InGaZnO4 in a low-density amorphous state at 5.24 g/cm³, O atom (bonded to 2 In, 1 Ga and 1 Zn at 1.89 to 2.31 Å), non-defective cell, melt-quench realization 7 by HSE06 on r2SCAN geometries (remark: such values missed their lab check; a learned potential made the glass; the sign means little, as η is near 1) => C_Q(¹⁷O) -2.09 MHz
amorphous In-Ga-Zn oxide (In:Ga:Zn = 3:1:1), O atom (bonded to 2 In, 1 Ga and 1 Zn; 3.51 Å from the defect) at interstitial H (charge -1; as a hydroxyl; nearest metals Ga at 2.4 Å, Zn at 2.7 Å, Ga at 2.8 Å, Zn at 2.8 Å and Zn at 3.0 Å) by r²SCAN (remark: such values missed their lab check; a learned potential made the glass; it may ionize in a larger cell; metals trap two of the electrons, and in HSE06 such forms are almost never as stable as charge +1; includes a lasting rearrangement of the glass) => C_Q(¹⁷O) 1.20 MHz, EFG asymmetry parameter η 0.13
amorphous oxide of Ga and Zn in the atomic ratio 1:1, O atom (of a hydroxyl; neighbours Ga at 1.97 Å (which has 5 O), Zn at 2.04 Å (5 O); H at 0.974 Å; 0.97 Å from the defect) at interstitial H (charge -1; as a hydroxyl; nearest metals Ga at 2.4 Å, Zn at 2.4 Å, Ga at 2.7 Å, Ga at 2.8 Å and Ga at 2.8 Å) by r²SCAN (remark: such values missed their lab check; a learned potential made the glass; metals trap two of the electrons, and in HSE06 such forms are almost never as stable as charge +1; includes a lasting rearrangement of the glass) => C_Q(¹⁷O) 6.61 MHz, EFG asymmetry parameter η 0.64
non-crystalline In–Ga–Zn oxide with [In]:[Ga]:[Zn] = 1:4:1, O atom (bonded to 2 In, 1 Ga and 1 Zn; 3.41 Å from the defect) at interstitial H (charge -1; as a hydroxyl; nearest metals Ga at 2.4 Å, Zn at 2.5 Å, Zn at 2.5 Å, Ga at 2.8 Å and In at 3.0 Å) by r²SCAN (remark: such values missed their lab check; a learned potential made the glass; it may ionize in a larger cell; metals trap two of the electrons, and in HSE06 such forms are almost never as stable as charge +1) => C_Q(¹⁷O) 1.92 MHz, EFG asymmetry parameter η 0.72
amorphous In-Ga-Zn oxide (In:Ga:Zn = 5:1:3), O atom (bonded to 1 In, 1 Ga and 2 Zn; to 2 In, 1 Ga and 1 Zn without the defect; 2.44 Å from the defect) at interstitial H (charge -1; as H on metal; nearest metals In at 1.9 Å, In at 2.1 Å, Ga at 2.2 Å, Zn at 3.0 Å and Zn at 3.1 Å) by LAK on r2SCAN geometries (remark: such values missed their lab check; a learned potential made the glass; usually not the lowest form at this charge) => C_Q(¹⁷O) 2.84 MHz
non-crystalline In–Ga–Zn oxide with [In]:[Ga]:[Zn] = 2:1:1, O atom (bonded to 2 In and 1 Ga; 3.42 Å from the defect) at an O vacancy (charge 0; the missing O was bonded to 3 In and 1 Zn; nearest metals Zn at 1.7 Å, In at 1.8 Å, In at 2.2 Å, In at 2.6 Å and Zn at 3.5 Å) by r²SCAN (remark: such values missed their lab check; a learned potential made the glass) => C_Q(¹⁷O) 4.98 MHz, EFG asymmetry parameter η 0.32
non-crystalline In–Ga–Zn oxide with [In]:[Ga]:[Zn] = 1:2:1, O atom (bonded to 1 In, 1 Ga and 2 Zn at 1.90 to 2.19 Å), non-defective cell, melt-quench realization 3 by r2SCAN with semicore states (remark: such values missed their lab check; a learned potential made the glass) => C_Q(¹⁷O) -2.24 MHz
non-crystalline In–Ga–Zn oxide with [In]:[Ga]:[Zn] = 1:3:2, O atom (bonded to 2 In and 1 Zn at 1.93 to 2.12 Å), non-defective cell, melt-quench realization 3 by r2SCAN with semicore states (remark: such values missed their lab check; a learned potential made the glass) => C_Q(¹⁷O) 4.89 MHz